formula, space group, system, theory, computed energy band gap [eV]
SrPdCuAsSb, P4/nmm, -, HSE06, 0.00
LuIrSn, P-62m, "(10-10) surface, 12.9 Å film", HSE12, 0.00
SnAu, -, "slab model of the (110) surface, ~15 Å thick", PBEsol, 0.00
Ti₃Mo₃Ge₂Si, P-62m, -, HSE06, 0.00
Pt₄Zn₃Ga, I4/mmm, "(100) face, 6.0 Å thin film", HISS, 0.00
RbTlLaInO4, P2/m, -, HSE06, 2.25
LaCuIn, P-62m, "(10-10) face, 12.9 Å thin film", r2SCAN, 0.00
HfCoNiIn, F-43m, -, HSE06, 0.00
Ca₄InSnGe₄, P4/m, -, MS2, 0.00
NbFe₂Te₃, P2₁/m, "free-standing 2D crystal, 2L", HSE06, 0.00
Ir₃Si, I4/mcm, "(101) face, 10.9 Å thin film", HSE06, 0.00
Hf2RhZn, -, "(110) film, about 9 Å thick, with Au for the outermost Rh", HSEsol, 0.00
RbNaPb2As2, P3m1, "(11-20) surface, 4.3 Å film", HSE06, 1.25
Ni₃GeSe₄, Amm2, -, HSE06, 0.00
Mo2S2SeTe, C2/m, -, r2SCAN+rVV10, 0.79
NiPO₄, I4₁md, -, LDA, 0.18